Calculated properties

Within ωB97M-V//PBE0-D3(BJ), the gas-phase reaction Te(NEt2)2 + NH3 → Te(NH2)(NEt2) + HNEt2 (remark: not checked against measurements) is found to have a reaction enthalpy change, ΔH_rxn (298 K) of 5.9 kJ/mol, a reaction Gibbs free energy at 298 K and 1 bar of -6 kJ/mol, a reaction Gibbs free energy at 500 K and 1 bar of -15 kJ/mol and a reaction Gibbs free energy at 700 K and 1 bar of -25 kJ/mol.

Within CCSD(T)//ωB97X-D3(BJ), the ligand redistribution TaBr₅(g) + Al(CH₃)₃(g) → Ta(CH₃)Br₄(g) + Al(CH₃)₂Br(g) (remark: not checked against measurements) is found to have an enthalpy change from reactants to products at 298 K of -43.5 kJ/mol.

Within ωB97M-V//ωB97X-D3(BJ), the insertion InCl₃(g) + SiF₂(g) → In(SiClF₂)Cl₂(g) is found to have an enthalpy change from reactants to products at 298 K of -145.2 kJ/mol, a Gibbs free energy of reaction at 100 °C and 1 bar of -89.7 kJ/mol, a Gibbs free energy of reaction at 200 °C and 1 bar of -74.1 kJ/mol, a Gibbs free energy of reaction at 300 °C and 1 bar of -58.6 kJ/mol and a Gibbs free energy of reaction at 400 °C and 1 bar of -43.1 kJ/mol.

the gas-phase ligand exchange MoI4 + Si2H6 → MoHI3 + SiH3SiH2I was studied in CCSD(T)//ωB97X-D3(BJ) (remark: not checked against measurements), where its enthalpy change from reactants to products at 298 K equals 54.0 kJ/mol.

Within r²SCAN-D4//ωB97X-D3(BJ), ligand exchange between HfCl₄ and SiH₃N(CH₃)₂ to give Hf(N(CH₃)₂)Cl₃ and SiH₃Cl in the gas phase (remark: not checked against measurements) is found to have an enthalpy change from reactants to products at 298 K of 21.8 kJ/mol.

the gas-phase ligand exchange MoO2F2 + AlCl3 → MoO2ClF + AlCl2F was studied in ωB97M-V//ωB97X-D3(BJ) (remark: not checked against measurements), where its enthalpy change from reactants to products at 298 K equals -21.4 kJ/mol, its Gibbs free energy of reaction at 100 °C and 1 bar equals -26.9 kJ/mol, its Gibbs free energy of reaction at 200 °C and 1 bar equals -28.4 kJ/mol, its Gibbs free energy of reaction at 300 °C and 1 bar equals -29.9 kJ/mol and its Gibbs free energy of reaction at 400 °C and 1 bar equals -31.4 kJ/mol.

the gas-phase reaction Al(dmap)(CH3)2 → Al(CH3N(CH2)CH2CH(CH3)O)(CH3) + CH4 (dmap: 1-dimethylamino-2-propoxide) was studied in RPBE//PBE0-D3(BJ) (remark: not checked against measurements), where its molar enthalpy of reaction at 298 K equals 62.4 kJ/mol.

the gas-phase reaction SiCl2I2 → SiCl2 + I2 was studied in r²SCAN-D4//PBE0-D3(BJ) (remark: not checked against measurements), where its molar enthalpy of reaction at 298 K equals 295.7 kJ/mol.

Within PBE0-D3(BJ)//ωB97X-D3(BJ), the gas-phase conversion of GaF₃ to Ga(SiH₃)F₂ via silylation by SiH₄ with release of HF (remark: not checked against measurements) is found to have an enthalpy change from reactants to products at 298 K of 18.6 kJ/mol.

the gas-phase reaction NHNH → H2 + N2 was studied in optB88-vdW//PBE0-D3(BJ) (remark: not checked against measurements), where its molar enthalpy of reaction at 298 K equals -184.2 kJ/mol.

Within PW6B95-D3(BJ)//ωB97X-D3(BJ), the ligand redistribution InF₃(g) + AlI₃(g) → InF₂I(g) + AlFI₂(g) (remark: not checked against measurements) is found to have an enthalpy change from reactants to products at 298 K of -129.0 kJ/mol.

Within PBE0-D3(BJ)//ωB97X-D3(BJ), the gas-phase addition reaction of MoOCl₄ with HCl giving Mo(OH)Cl₅ (remark: not checked against measurements) is found to have an enthalpy change from reactants to products at 298 K of 69.5 kJ/mol.